Computed values

W on Zr's site in monoclinic ZrO2 [P21/c] (charge -1, spin 3/2, about C1 symmetry, nucleus: Zr with 7 O at 2.05 to 2.27 Å, 3.18 Å from the atom with the most spin) was studied in DFT-HSE06 (remark: hardly checked against measurements for such a metal; the isotropic part is numerically unsure by about 3 MHz; the isotropic part lacks core polarization), where its principal ⁹¹Zr hyperfine value (smallest in size) equals -3.53 MHz, its principal ⁹¹Zr hyperfine value (middle in size) equals -3.74 MHz and its principal ⁹¹Zr hyperfine value (largest in size) equals -4.32 MHz.